Simulation summary

Within DFT-PBEsol, Sn substituting for As in La2AsSe (space group I41/amd) (1 in 8) is found to have a DOS near EF (about ±0.4 eV) of 0.401 states/eV per atom.
Within r2SCAN+SOC, the point defect V_C⁰ (next to 5 Hf and 1 Zr) in Zr₂Hf₃C₂N₃ (space group I4mm) (periodic cell with 50 atoms) is found to have a DOS near EF (about ±0.4 eV) of 0.252 states/eV per atom.
Within HISS, a neutral N interstitial in PtNi6Ge (space group P-6m2) (24-atom cell) is found to have a DOS near EF (about ±0.4 eV) of 0.238 states/eV per atom, a spin polarization around the Fermi energy of -7.67 %, a cell spin magnetic moment of 11.33 Bohr magnetons and a max. atomic spin moment ms of 0.947 Bohr magnetons.
The point defect B_C (next to 3 Ta and 3 V) in VNbTaC₂ (space group R3m) (1-in-14 replacement) was studied in DFT-HSE06, where its DOS near EF (about ±0.4 eV) equals 0.286 states/eV per atom.